With r2SCAN, we obtain for a Ga dangling bond with three N back-bonds and added SH near the SiO₂ interface on the polar faces of GaN (0.6 Å into the GaN from its (0001) gallium-face interface with SiO₂ (interface 1)) (remark: one site in one model; the site was built around H, so may be tight; a lower structure may be missing; the passivant also bonds to other atoms; a nearby site is lower; a lower state of another sort isn't counted; its depth differs with its charge; not checked against measurements) a binding energy with respect to a gas-phase SH radical, positive when bound, with charge q = +1 before and after of 0.47 eV, a binding energy with respect to a gas-phase SH radical, positive when bound, with charge q = 0 before and after of 2.91 eV, an energy to remove the bound SH as a free radical, with EF at mid-gap of GaN of 1.86 eV and a SH removal energy to a free SH radical with EF at the GaN conduction-band minimum of 2.91 eV.
Calculations on an As dangling bond backed by one each of As, Ga and In, with a SH group added, near the interface of Al₂O₃ on As-terminated In₀.₅Ga₀.₅As(001) (0.9 Å deep in In₀.₅Ga₀.₅As, interface 1, top As-terminated In₀.₅Ga₀.₅As(001)/Al₂O₃ interface) with HISS (remark: one site in one model; the carrier is trapped on other atoms nearby; the site was built around H, so may be tight; a lower structure may be missing; the passivant also bonds to other atoms; not checked against measurements) yield a binding energy with respect to a gas-phase SH radical, positive when bound, with charge q = 0 before and after of 2.24 eV and an Eb (positive = bound) vs. free SH radical, EF = E_VBM of In₀.₅Ga₀.₅As of 2.24 eV.
With r2SCAN, we obtain for a C dangling bond (backed by three Si) with added SH near the interface of SiO2 on the polar faces of 4H-SiC (1.0 Å into the 4H-SiC from interface 2, the C face, (000-1), of 4H-SiC against SiO2) (remark: one site in one model; the site was built around H, so may be tight; a lower structure may be missing; its depth differs with its charge; not checked against measurements) a binding energy with respect to a gas-phase SH radical, positive when bound, with charge q = 0 before and after of 0.99 eV, a binding energy (positive if bound) relative to a free SH radical (Fermi level at the VBM of 4H-SiC) of 0.99 eV, a binding energy (positive if bound) relative to a free SH radical (Fermi level at mid-gap of 4H-SiC) of 0.99 eV and a binding energy (positive if bound) relative to a free SH radical (Fermi level at the CBM of 4H-SiC) of -0.25 eV.
With r2SCAN, we obtain for a Si dangling bond (backed by two Si and one Ge) with added SH near the interface of HfO2/SiO2 on Si0.75Ge0.25(001) strained to Si (0.5 Å into the Si₀.₇₅Ge₀.₂₅ from interface 1, its upper (001) face against SiO₂) (remark: one site in one model; the site was built around H, so may be tight; a lower structure may be missing; its depth differs with its charge; not checked against measurements) a binding energy with respect to a gas-phase SH radical, positive when bound, with charge q = 0 before and after of 3.28 eV, an Eb (positive = bound) vs. free SH radical, EF = E_VBM of Si₀.₇₅Ge₀.₂₅ of 3.28 eV, an energy to remove the bound SH as a free radical, with EF at mid-gap of Si₀.₇₅Ge₀.₂₅ of 3.28 eV and a SH removal energy to a free SH radical with EF at the Si₀.₇₅Ge₀.₂₅ conduction-band minimum of 3.05 eV.